compound; space group; case; functional; frequency below which phonons contribute 50% of κL [1/cm]; frequency below which phonons contribute 90% of κL [1/cm]
AuLi₃S₂; Ibam, #72; at T = 300 K; r2SCAN; 33; 165